Simulation summary

| formula | symmetry | theory | magnetic moment [μB per atom] |
|---|---|---|---|
| HfSiTe | P-3m1 | rev-vdW-DF2 | 0.0 |
| RbNa2Nb3O9 | P3c1 | r2SCAN+rVV10 | 0.0 |
| KNbWO6 | Ima2 | hybrid DFT (HSE06) | 0.0 |
| LaTiVO<sub>6</sub> | Pna2<sub>1</sub> | DFT (r2SCAN) | 0.0 |